Calculations on an oxygen vacancy close to the interface between amorphous Al2O3 and (-201) β-Ga2O3 (1.1 Å from interface 1 on the β-Ga2O3 side, 3-fold Ga-coordinated site) with r2SCAN (remark: one site in one model; a metastable level in HSE06; the same calculation in HSE06 missed its lab check) yield an E(+1/0) − EV(β-Ga2O3) of 1.14 eV.